formula; symmetry; functional; Ir-site bond length averaged over the 13 nearest neighbours [angstrom]
IrSi; P21/c; r²SCAN; 2.778